Computed values

beta-Si₃N₄, As_Si defect, charge +1 | r2SCAN meta-GGA | smallest eigenvalue of the on-site force-constant matrix of As: 37.5 eV/Å² | on-site IFC of As (intermediate axis): 41.2 eV/Å² | maximum principal value of the onsite force-constant tensor Φ_ii of the arsenic atom: 44.4 eV/Å²
diamond cubic Si [Fd-3m], B on Si's site next to Se on Si's site, charge +1, C3v symmetry | RPBE at r²SCAN's lattice | average B–Si bond length (3 bonds of the defect B, 64-site supercell): 2.084 Å
the reaction CHCHO* → CHCO* + H* on Mo(111) | r²SCAN+rVV10//rev-vdW-DF2 (remark: the same calculation in rev-vdW-DF2 missed its lab check) | E_a from the adsorbed reactant: 0.41 eV
the aqueous cleavage of the Ge-O bond of GeH3-OH by HF, 3 further explicit waters, etchant at 1 mol/L, associative path | ωB97M-V/SMD//B3LYP-D4 (remark: this method missed its lab check) | Δ‡G at 25 °C (greatest increase from the reactants or any preceding local minimum): 65.6 kJ mol⁻¹ | log10 of the Eyring rate constant per bond (s⁻¹) at 25 °C and 1 M etchant: 1.3 | log_10 of the per-bond second-order Eyring rate constant (M⁻¹ s⁻¹) at 25 °C in the dilute limit: 1.3
intermediate in the aqueous cleavage of the Si-C bond of Si(OH)3-C≡CH (a cluster model of a low-k film, as made or after a plasma) by acid hydrolysis with H3O⁺, 3 further explicit waters, etchant at 1 mol/L, associative path; at this point: adduct | B3LYP-D4/C-PCM | d(Si–C) for the bond to the leaving group: 1.896 Å
aqueous ligand substitution [SiO(OH)₃]⁻ + C₂H₄O₃ → [Si(C₂H₂O₃)(OH)₃]⁻ + H₂O, ligand, in any protonation state: glycolate | LC-ωPBE-D3(BJ)/SMD//B3LYP-D4 with no outer waters (remark: not checked against measurements, and ωB97M-V/SMD's mean absolute error on binding constants is 8.1 log units) | log10(K_eq) at T = 25 °C: 10.3
amorphous SiCN:H with a hydrogen content of 39 at.% (simulation cell Si₃₆N₂₂C₂₈H₅₄), reaction Si-N + HCl → Si-Cl + H-N of one molecule with one Si-N bond, at one 1.77 Å bond picked as typical, with the attacked Si bonded to 1 N and 3 C, and the leaving N to 3 Si at angles of 113° and 119° to the bond | PBE0-D3(BJ) on r²SCAN+rVV10 geometries (remark: the glass is a bond-switching model; the highest of 2 saddles) | calculated Γ-point band gap of the cell at the transition state: 4.79 eV
In-Ga-O in the amorphous phase (In:Ga at. ratio 1:1), Ga atom (bonded to 6 O; 3.22 Å from the defect) at an O vacancy (charge +2; the missing O was bonded to 1 In and 2 Ga; nearest metals Ga at 1.8 Å, In at 2.3 Å, Ga at 2.7 Å, Ga at 2.8 Å and In at 3.2 Å) | LAK on r²SCAN geometries (remark: such values missed their lab check; a learned potential made the glass; includes a lasting rearrangement of the glass) | ⁷¹Ga quadrupolar coupling constant C_Q: -11.1 MHz
surface reaction CH₃N(CH)CH₃* + O* ⟶ CH₃N(C)CH₃* + OH* on the Ru(0001) slab | r²SCAN+rVV10//rev-vdW-DF2 (remark: the same calculation in rev-vdW-DF2 missed its lab check) | activation energy relative to the separately adsorbed reactants: 1.30 eV
Mo(NH₂)F₄* → Mo(NH₂)F₃* + F* on the Mo/N-terminated β-Mo₂N(001) surface | harmonic transition-state theory on optB88-vdW//rev-vdW-DF2 (remark: the same calculation in rev-vdW-DF2 missed its lab check on barriers) | log10 of the forward rate constant in s⁻¹ at 200 °C: 4.9 | log10 of the forward rate constant in s⁻¹ at 300 °C: 6.4 | log10 of the forward rate constant in s⁻¹ at 400 °C: 7.4 | log10 of the reverse rate constant in s⁻¹ at 300 °C, per site at unit coverages: 3.3
Si-Cl cleavage in Si(SiH₃)₃-Cl by F⁻ (halogen-etched Si cluster model, aqueous), 1 further explicit water, etchant at 1 mol/L, associative path | ωB97M-V/SMD//B3LYP-D4 (remark: this method missed its lab check; no saddle was found, so a constrained structure stands in for it; with so few waters the separated reactants lie too high, so the etchant seems too reactive) | electronic energy change from the separated reactants to the first transition state (forming the Si-F bond): -17.9 kJ mol⁻¹ | ΔE(TS2, Si–Cl cleavage) relative to separated reactants: -63.3 kJ mol⁻¹
hexagonal GeO₂, Taᵢ defect | r²SCAN with HSE06 band edges (remark: a lower state may be missing; spin-orbit coupling matters here, and is left out; less sure for a partly filled d or f shell; an unsure finite-size correction; a charge may not be stable; the host's gap may be too narrow; the guest may have taken a host atom's site) | (5+/4+) level relative to the valence band maximum: 1.04 eV | (5+/4+) level's depth below the conduction band minimum: 4.44 eV | (4+/3+) level relative to the valence band maximum: 1.09 eV | (4+/3+) level's depth below the conduction band minimum: 4.40 eV